Q: What does r²SCAN+rVV10 give for Au3Cs3Sb2 in R-3m?
A: The ρ is 7.13 g cm⁻³, the energy above the convex hull of competing phases is -38 meV atom⁻¹ and the cohesive energy is 2.97 eV atom⁻¹.

Q: What does DFT-r2SCAN give for CuZr3Te6 in P31m?
A: The ρ is 6.36 g cm⁻³, the energy above the convex hull of competing phases is 47 meV atom⁻¹, the cohesive energy is 4.37 eV atom⁻¹ and the Fermi-level density of states is 0.32 per eV per atom.